Simulation summary

Crystal  Symmetry  Method  Heat of formation [eV atom⁻¹]
Cd4S2TeSe  Pm  PBEsol  -0.51